1. silicon-doped, cation-deficient Al<sub>0.67</sub>Sc<sub>0.33</sub>N, hexagonal BN-like polymorph with planarity enforced, 12.5% dopant and 4.17% compensating vacancies on cation sites, fully relaxed Al<sub>24</sub>Sc<sub>16</sub>Si<sub>6</sub>N<sub>48</sub> supercell, one special quasi-random structure: r2SCAN+rVV10 volume per cation site 21.54 Å³, c/a ratio 1.256
2. wurtzite AlN doped with 8.33% Lu on the cation sites, (0001) thin film, in-plane biaxial strain +3%, one Al<sub>44</sub>Lu<sub>4</sub>N<sub>48</sub> quasirandom supercell, homogeneous ferroelectric switching along the path through the planar h-BN-like configuration: r2SCAN+rVV10 volume per cation site (at the transition state) 19.79 Å³, c/a ratio (at the transition state) 1.330, computed band gap (at the transition state) 3.41 eV
3. wurtzite GaN doped with 33.3% Gd on the cation sites, stress-free, one Ga<sub>32</sub>Gd<sub>16</sub>N<sub>48</sub> SQS, most favourable unconstrained ferroelectric reversal path identified in a cell of 48 f.u.: r2SCAN+rVV10 (remark: 4f levels left out) volume per cation site (at the transition state) 27.42 Å³, c/a ratio (at the transition state) 1.619, computed band gap (at the transition state) 1.78 eV
4. Mg-doped polar orthorhombic ZrO<sub>2</sub> (Pca2₁) with Mg on 3.12% of cation sites and charge-compensating vacancies on 1.56% of O sites, (111) film, -1% biaxial strain, Zr<sub>31</sub>MgO<sub>63</sub> SQS cell, homogeneous polarization switching via the tetragonal phase: r2SCAN+rVV10 volume per cation site (at the transition state) 33.62 Å³, computed band gap (at the transition state) 4.24 eV